Computed values

CoSbP (P21/c, no. 14) was studied in DFT-LDA (remark: doubtful: it includes the strain energy of another functional's geometry), where its energy of formation equals -0.45 eV per atom.

Fe2CoNi3 (P-3m1) was studied in HSEsol, where its net moment equals 1.68 μB per atom.

Within SevenNet-l3i5 (machine-learned potential), Ho2PdZn (P4/mmm, no. 123) is found to have a bulk modulus of 79 GPa.

Within HSE, the (010) double perovskite Sr2CeIrO6 surface (11.7 Å film) is found to have an ionization potential of 4.81 eV.

The (101) surface of Ta5RhPt4 (P4/mmm) (11.1 Å film) was studied in r²SCAN, where its work function equals 4.60 eV.

Within r²SCAN, the (100) surface of FeCo3 (I4/mmm) (3.5 Å film) is found to have a density of states within about 0.2 eV of the Fermi level of 0.744 states/eV per atom, a spin polarisation near the Fermi level of -48.07 % and a largest spin moment on one atom of 3.191 μB.

Within HSE, the (100) GaAl3BAs5 surface (Imm2, no. 44) (3.9 Å film) is found to have an electron affinity of 3.61 eV.

CN (Pnnm) was studied in DSH, where its calculated widest gap near the Fermi level equals 5.977 eV and its calculated gap between filled and empty levels equals 5.977 eV.

Within r²SCAN, a neutral N monovacancy (V(N)) (next to 3 Ta and 3 W) in Ta2WN3 (P-6m2, no. 187) (24-atom cell, from the pure elements) is found to have a defect formation energy of 2.09 eV.

Within SCAN+rVV10, S substituting for P in Ga4NP2As (P-4m2) (1 in 8) (remark: doubtful: it includes the strain energy of another functional's geometry) is found to have a substitution energy of -0.02 eV.

Within PBEsol+DMFT, the (100) ZrNbNO3 surface (P21, no. 4) (5.0 Å film) is found to have a largest lasting moment of a d shell in the paramagnet of 0.056 μB and a largest instantaneous moment of a d shell of 1.419 μB.

Within r²SCAN, a neutral Hf vacancy in Hf4NbN5 (I4/m) (30-atom cell) is found to have a mean outward shift of the defect site's first shell of neighbours of 0.079 Å and a largest shift of a host atom of 0.155 Å.